Computed values

RhLiCs2Br6 (P-3m1, #164) | r²SCAN+rVV10 | maximum Brillouin figure of merit n⁷p²/(ρv): 709.3 10⁻⁹ m² s/kg | pressure dependence of the mean index of refraction d⟨n⟩/dP: 57.31 10⁻³ per GPa | maximum stress-optic coefficient: 27.29 per TPa | maximum acousto-optic figure of merit M_2 for longitudinal waves: 113 10⁻¹⁵ s³/kg